{"compound": "beta-Ga2O3", "space_group": "#12", "system": "gallium-site beryllium adjacent to gallium-site calcium, charge -1, spin 1/2, on the Ga site with 4 O at a mean 1.84 Å and the Ga site with 6 O at a mean 2.00 Å, about C1 symmetry, nucleus: Ga with 4 O at 1.84 to 1.87 Å, 2.92 Å from the atom with the most spin", "method": "HSE06", "remark": "the isotropic part lacks core polarization", "isotropic ⁶⁹Ga hyperfine coupling a [MHz]": -13.8, "axial ⁶⁹Ga hyperfine coupling b (A∥ = a + 2b) [MHz]": 0.62}
{"compound": "zinc-blende GaAs", "space_group": "#216", "system": "arsenic-site oxygen adjacent to gallium-site silicon, charge -1, spin 1/2, about Cs symmetry, nucleus: Ga with 4 As at 2.44 to 2.46 Å, 4.37 Å from the atom with the most spin, mean of 2 alike", "method": "PBEsol on HSE06 geometries", "remark": "this charge is never the stable one; not a gapped ground state in this method; the isotropic part lacks core polarization", "isotropic ⁶⁹Ga hyperfine coupling a [MHz]": 86.2, "axial ⁶⁹Ga hyperfine coupling b (A∥ = a + 2b) [MHz]": 1.72}
{"compound": "wurtzite GaN", "system": "gallium-site niobium, charge 0, spin 1, about C3v symmetry, nucleus: Ga with 4 N at 1.93 to 1.95 Å, 3.24 Å from the atom with the most spin, mean of 6 alike", "method": "HSE06", "remark": "the isotropic part lacks core polarization", "isotropic ⁶⁹Ga hyperfine coupling a [MHz]": 49.7, "axial ⁶⁹Ga hyperfine coupling b (A∥ = a + 2b) [MHz]": 1.76}
{"compound": "zinc-blende GaP", "system": "gallium-site titanium, charge 0, spin 1/2, about D2 symmetry, nucleus: Ga with 4 P at 2.36 to 2.37 Å, 3.88 Å from the atom with the most spin, mean of 4 alike", "method": "PBEsol on HSE06 geometries", "remark": "another electronic state than HSE06's; the isotropic part lacks core polarization", "isotropic ⁶⁹Ga hyperfine coupling a [MHz]": 93.0, "axial ⁶⁹Ga hyperfine coupling b (A∥ = a + 2b) [MHz]": 1.98}
{"compound": "α-Al2O3", "space_group": "#167", "system": "aluminum-site calcium adjacent to aluminum-site gallium, charge 0, spin 1/2, about C1 symmetry, nucleus: Ga with 5 O at 1.84 to 2.10 Å, part of the defect, 2.3 Å from the atom with the most spin", "method": "DD-PBE0 on HSE06 geometries", "remark": "the isotropic part lacks core polarization", "isotropic ⁶⁹Ga hyperfine coupling a [MHz]": -79.9, "axial ⁶⁹Ga hyperfine coupling b (A∥ = a + 2b) [MHz]": -2.89}